Computed values

[DFT-PBEsol] monoclinic InTaO4, +1% uniaxial strain along [010], other dimensions held: lowest zone-center optical phonon frequency (negative if imaginary) = 103.5 1/cm, mean electronic dielectric constant ε∞ = 4.964, zero-frequency electronic refractive index (directional average) = 2.228